[r2SCAN+rVV10//rev-vdW-DF2] loss of one O atom from adsorbed HCHO to the surface, forming CH2* and O*, on Al-terminated NiAl(100) (remark: not checked against measurements): ΔE of reaction with adsorbates at infinite separation = -1.36 eV
[optB88-vdW//rev-vdW-DF2] CH3* → CH2* + H* on Al/Cu-terminated η2-CuAl(001) (axes b < c < a) (remark: not checked against measurements): ΔE of reaction with adsorbates at infinite separation = 0.37 eV